Crystal; Symmetry; Case; Functional; Remark; Result
4H-SiC (space group P6₃mc) in which Sn replaces 6.25% of the C atoms (3.0×10²¹ cm⁻³); -; neutral dopants periodically arranged on hexagonal sites (4 Si neighbors, symmetry 3m), undoped lattice constants from r2SCAN, SOC omitted; HSE06 on r2SCAN geometries; "not checked against measurements; another form is close in energy, and other methods may prefer it; the doped cell is a semimetal"; "calculated mean energy of the fourth-lowest impurity band in the gap (above the valence band edge) 2.96 eV; calculated bottom of the fourth-lowest impurity band in the gap (above the valence band edge) 2.63 eV; calculated top of the fourth-lowest impurity band in the gap (above the valence band edge) 3.47 eV; filling of the fourth-lowest impurity band in the gap 11 %; share on Sn of the fourth-lowest impurity band in the gap 36 %; share on Sn's neighbors of the fourth-lowest impurity band in the gap 24 %"
a-In–Ga–Zn–O with cation ratio In:Ga:Zn = 2:2:1; -; "O atom (bonded to 4 In; to 3 In without the defect; 2.59 Å from the defect) at interstitial H (charge -1; as H on metal; nearest metals In at 1.8 Å, In at 2.0 Å, Ga at 2.8 Å, In at 3.1 Å and Zn at 3.2 Å)"; HSE06 on r2SCAN geometries; "such values missed their lab check; a learned potential made the glass; usually not the lowest form at this charge"; ¹⁷O quadrupolar coupling constant C_Q 2.26 MHz
clean Si(001)-2×1 with rebonded SB steps; -; reaction GeH4(g) → GeH3* + H* (dissociative adsorption) at two neighbouring rebonded atoms at a step's foot (bare Si and bare Si), 4.73 nm² cell; HSE06-D3(BJ)//r2SCAN+rVV10; "r2SCAN+rVV10 missed its lab check on barriers; a structure isn't fully relaxed; the steps were kept buckled, though a level form with spins is lower in some methods"; activation energy of the reverse reaction 2.25 eV
the gas-phase reaction Ta(vinyl)F4 → TaHF4 + C2H2; -; -; PBE0-D3(BJ); -; "size of the imaginary frequency along the reaction coordinate at the transition state 387 cm-1; d(C-H) of the breaking bond in the transition state 1.792 Å; d(Ta-C) of the breaking bond in the transition state 2.444 Å; TS Ta-H bond distance (bond being made) 1.786 Å"
wurtzite GaN; -; arsenic dopant on a nitrogen site paired with a hydrogen interstitial defect (As_N–H_i), charge +1, Cs symmetry, local vibrational mode: the 2nd highest of 4, a bend or wag of H across its bond to N; RPBE at r2SCAN's lattice; -; harmonic frequency calculated in the 72-atom host supercell with one k-point 1219 cm-1
W adatom (on Se face) on free-standing Janus 2H-WSSe monolayer; -; -; rev-vdW-DF2; "the same atoms are lower as another defect; its spin or shape changed in this method; such values missed their lab check"; "(+1/0) thermodynamic transition level above the valence band edge 0.29 eV; (+1/0) thermodynamic transition level below the conduction band edge 1.45 eV; ε(+1/0) vs. vacuum -5.35 eV"
amorphous Si3N4 surface with 4.3 NH2 nm⁻² and 4.3 NH nm⁻²; -; "HfCl4 adsorbed on a full inhibitor layer of butylamine (bound by BuNH2 → C4H11N*; 1.7 per nm²), 1.16 nm² supercell"; ωB97M-V//r2SCAN+rVV10; "not checked against measurements; one patch of a glass that a learned potential made; the slab has a lower form"; E_ads of the molecule (negative = bound) -2.59 eV
Pd; Fm-3m; vacancy-trapped sulfur, S coordinated by 8 Pd; r2SCAN; run without spin, though r2SCAN would give the crystal moments; "ħω_min of the three S normal modes (frozen host) 21 meV; energy quantum of the second-highest of the three localised sulfur vibrations with the host held fixed 21 meV; highest vibrational mode energy ħω of S (host atoms fixed) 26 meV"
tetragonal (P42/nmc) HfO2 with Al on 6.25% of the cation sites and V on 6.25% of the cation sites; -; stress-free, one quasi-random Hf28Al2V2O64 cell; HSE06; "the same calculation in r2SCAN+rVV10 missed its lab check; the tetragonal cell is distorted, and is tetragonal only on average"; "εr^S (static, mean) 29.8; smallest principal component of the clamped static dielectric tensor 19.6; second-largest principal static permittivity at constant strain 33.8; greatest principal value of the static relative permittivity tensor at zero strain change 36.0"
Mo; Im-3m; randomly placed interstitial B atoms, 3.0 per 100 lattice sites; PBEsol; -; g(EF), electronic density of states per atom at the Fermi level 0.63 states/(eV atom)
vapor-phase ligand metathesis of RuF5 with SiH2Cl2 giving RuClF4 and SiH2ClF; -; -; transition-state theory with Eckart tunneling on r2SCAN-D4//ωB97X-D3(BJ); "not checked against measurements; overstated, as the saddle lies below the reactants"; "base-10 logarithm of the limiting high-pressure rate constant k∞ in cm³ molecule⁻¹ s⁻¹ at 100 °C -9.6; base-10 logarithm of the limiting high-pressure rate constant k∞ in cm³ molecule⁻¹ s⁻¹ at 200 °C -9.6; base-10 logarithm of the limiting high-pressure rate constant k∞ in cm³ molecule⁻¹ s⁻¹ at 300 °C -10.0; base-10 logarithm of the limiting high-pressure rate constant k∞ in cm³ molecule⁻¹ s⁻¹ at 400 °C -10.6"
vapor-phase ligand metathesis of InCl3 with Al(CH3)3 giving In(CH3)Cl2 and Al(CH3)2Cl; -; -; ωB97X-D3(BJ); -; "distance between the In and Cl atoms of the reacting bond in the first reactant 2.28 Å; first-reactant Mayer bond order for the In–Cl bond that undergoes reaction 1.06; In Hirshfeld charge (first reactant) 0.67 e; Al–C bond length (reacting bond, second reactant) 1.96 Å; Mayer bond index for the Al-C bond that reacts in the second reactant 1.05; Hirshfeld charge of the aluminum atom in the second reactant 0.59 e"
N1 Ta2; P-31m; Co impurity, chemical potentials bounded by the elemental phases or spontaneous vacancy formation, competing compounds not considered; optB86b-vdW on r2SCAN geometries; "the same calculation in r2SCAN missed its lab check; this route is in doubt"; "equilibrium activation energy Q for diffusion via Ta vacancies in the Ta-rich limit, measured from its lowest-energy site 5.29 eV; equilibrium activation energy for diffusion by the Ta vacancy mechanism, relative to its most stable site (N-rich limit) 3.74 eV"
Cl substituting for S in an isolated 2H-WS2 monolayer biaxially stretched by 2%; -; -; rev-vdW-DF2; "depends on the cell's size; a carrier spreads over the cell; a lower bound, as the guest's own compounds aren't counted; not checked against measurements"; "E_form of the neutral defect, W-rich, Cl reference: Cl2 gas 0.22 eV; E_form of the neutral defect, S-rich, Cl reference: Cl2 gas 1.45 eV"
ZrN; Fm-3m; dissolved Mo, rich limits set by the pure elements or spontaneous vacancies, ignoring other compounds; PBEsol on r2SCAN geometries; not checked against measurements; "activation energy for interstitial diffusion at equilibrium under Zr-rich conditions, referenced to the most stable site 8.59 eV; activation energy for interstitial diffusion at equilibrium under N-rich conditions, referenced to the most stable site 11.56 eV"
isolated system of one neutral selenium atom and one neutral xenon atom; -; lowest potential curve found, separated-atom asymptote set to zero; scalar-relativistic Hartree-Fock; not checked against measurements; "pair potential V(r) at r = 1.3 Å 74.82 eV; pair potential V(r) at r = 1.4 Å 51.90 eV; pair potential V(r) at r = 1.5 Å 35.86 eV; pair potential V(r) at r = 1.6 Å 24.71 eV; pair potential V(r) at r = 1.8 Å 11.78 eV; pair potential V(r) at r = 2 Å 5.877 eV"
Ir; Fm-3m; free-standing 1.22 nm diameter [111] nanowire, 55 atoms per repeat; r2SCAN; -; g(EF), electronic density of states per atom at the Fermi level 1.16 states/(eV atom)
aqueous B-O scission with HF as the etching species (B(OH)2-OB(OH)2 cluster for B2O3); -; 3 additional explicit H₂O, etchant at 1 mol L⁻¹, associative reaction path; ωB97M-V/SMD//B3LYP-D4; this method missed its lab check; electronic energy of the post-reaction complex with respect to the separated reactants -43.6 kJ/mol
RhAl (CsCl prototype), Σ3 (111)[1-10] symmetric tilt GB, B interstitial; -; 1 solute atom per 0.61 nm²; PBEsol; not checked against measurements; segregation energy of the most favorable segregation site, with respect to an interstitial site in bulk RhAl (negative for binding) -3.45 eV
single Ta adatom on the Si-terminated surface of the CuAl2-type Ta2Si(211) slab; -; as-cleaved surface cell kept, top atoms shifted to the lowest minimum found; PBEsol + transition-state theory with r2SCAN vibrations; "the same calculation in r2SCAN missed its lab check on pure metals' adatoms; this form of the face wouldn't be stable in equilibrium"; "log₁₀(D∥ / cm² s⁻¹) of the defect at 300 °C, parallel to [-111] -15.3; lg(δD) for surface mass transport parallel to [-111], δD in cm³/s, T = 100 °C, stoichiometric crystal -40.0; lg(δD) for surface mass transport parallel to [-111], δD in cm³/s, T = 300 °C, stoichiometric crystal -29.7; lg(δD) for surface mass transport parallel to [-111], δD in cm³/s, T = 400 °C, stoichiometric crystal -26.8"
P42/nmc-phase Hf0.5Zr0.5O2 with 6.25% Ge cation substitution and uncompensated vacancies on 3.12% of the O sites; -; stress-free, Hf15Zr15Ge2O62 SQS supercell, one configuration; r2SCAN+rVV10; this method missed its lab check; energy relative to the polar o-phase (Pca2_1) 6.4 meV per formula unit
isolated system of one neutral manganese atom and one neutral xenon atom; -; lowest electronic state obtained, classical binary collision, repulsive part of the potential only, energy in the centre-of-mass frame; scalar-relativistic MP2; not checked against measurements; "momentum-transport cross section for collisions at 100 eV 4.64 Å²; momentum-transport cross section for collisions at 300 eV 2.86 Å²; momentum-transport cross section for collisions at 1000 eV 1.51 Å²"
amorphous In-Ga-Zn oxide (In:Ga:Zn = 5:1:6); -; "Zn atom (bonded to 4 O; 3.71 Å from the defect) at an O vacancy (charge +2; the missing O was bonded to 2 In and 2 Zn; nearest metals In at 2.5 Å, Zn at 2.6 Å, Zn at 2.6 Å, Zn at 2.6 Å and In at 2.7 Å)"; r2SCAN; "such values missed their lab check; a learned potential made the glass"; "⁶⁷Zn NQCC (C_Q) 14.2 MHz; electric field gradient asymmetry parameter 0.49"
SiO2/Si3N4; -; "Si atom (bonded to 4 N at 1.71 to 2.03 Å; 2.7 Å from the defect's centre; 2.1 Å into the amorphous Si3N4 from the interface) at an O vacancy (charge +2; 0.4 Å into the amorphous Si3N4 from the interface) in a stack"; PBEsol ΔSCF on HSE06 geometries; "atoms' shifts narrowly missed their lab check; one small model of the interface; the frozen core made Si's shifts 12% too large in test molecules"; "EB − ⟨EB⟩ for Si 2p (average taken inside the amorphous Si3N4 without the defect) 1.85 eV; initial-state contribution to the Si 2p core-level shift relative to the mean line position inside defect-free amorphous Si3N4 1.93 eV; core-hole screening part of the silicon 2p XPS peak shift from the mean position inside the defect-free amorphous Si3N4 layer -0.08 eV"